First-principles data

Compound & Symmetry & System & Theory & Remark & Result \\
\hline
Cu & No. 225 & platinum as a solute on the (111) face, (332) vicinal, no reconstruction, step B (close-packed, triangular microfacet), 11.7 Å terraces, 1 Pt/7.6 Å of step & RPBE on rescaled PBEsol geometries & the same calculation in r2SCAN+rVV10 missed its lab check; the binding is too near zero to tell its sign & energetic preference for the best step site over the best terrace site (positive for accumulation at steps) 0.05 eV; ΔE_step per unit step length (Pt, terrace → step) -7 meV/Å; dilute-limit Boltzmann estimate of log10(best step site occupancy/best terrace site occupancy) at 25 °C 0.9; dilute-limit Boltzmann estimate of log10(best step site occupancy/best terrace site occupancy) at 200 °C 0.6; dilute-limit Boltzmann estimate of log10(best step site occupancy/best terrace site occupancy) at 400 °C 0.4 \\
Ru & No. 194 & atomic P_ads on the (0001) face, (01-19) vicinal surface, no reconstruction, A/B step alternation, avg. terrace width 10.5 Å, B step (close-packed edge, triangular microfacet), 1 P per 8.1 Å of step length & PBEsol & the same calculation in r2SCAN+rVV10 missed its lab check & energetic preference for the best step site over the best terrace site (positive for accumulation at steps) 0.48 eV; ΔE_step per unit step length (P, terrace → step) -60 meV/Å; dilute-limit Boltzmann estimate of log10(best step site occupancy/best terrace site occupancy) at 25 °C 8.2; dilute-limit Boltzmann estimate of log10(best step site occupancy/best terrace site occupancy) at 200 °C 5.2; dilute-limit Boltzmann estimate of log10(best step site occupancy/best terrace site occupancy) at 400 °C 3.6 \\
Co & Fm-3m & solute Si on the (111) surface, unreconstructed, with the B step (close-packed, with a triangular microfacet), on the vicinal (332) surface with terraces 11.3 Å wide, one Si per 7.3 Å of step & r²SCAN+rVV10 on rescaled PBEsol geometries & this method missed its lab check & energetic preference for the best step site over the best terrace site (positive for accumulation at steps) 0.23 eV; ΔE_step per unit step length (Si, terrace → step) -31 meV/Å; dilute-limit Boltzmann estimate of log10(best step site occupancy/best terrace site occupancy) at 25 °C 3.9; dilute-limit Boltzmann estimate of log10(best step site occupancy/best terrace site occupancy) at 200 °C 2.4; dilute-limit Boltzmann estimate of log10(best step site occupancy/best terrace site occupancy) at 400 °C 1.7 \\
Ir & No. 225 & silicon as a solute on the (111) face, (332) vicinal, no reconstruction, step B (close-packed, triangular microfacet), 12.5 Å terraces, 1 Si/8.1 Å of step & r²SCAN+rVV10 on rescaled PBEsol geometries & this method missed its lab check & energetic preference for the best step site over the best terrace site (positive for accumulation at steps) 0.74 eV; ΔE_step per unit step length (Si, terrace → step) -91 meV/Å; dilute-limit Boltzmann estimate of log10(best step site occupancy/best terrace site occupancy) at 25 °C 12.5; dilute-limit Boltzmann estimate of log10(best step site occupancy/best terrace site occupancy) at 200 °C 7.9; dilute-limit Boltzmann estimate of log10(best step site occupancy/best terrace site occupancy) at 400 °C 5.5 \\